Computed values

| crystal | symmetry | case | method | DOS near EF (about ±0.2 eV) [states/eV per atom] |
|---|---|---|---|---|
| Ir-Ag compound IrAg7 | No. 225 | at 6 GPa | HLE17 | 0.290 |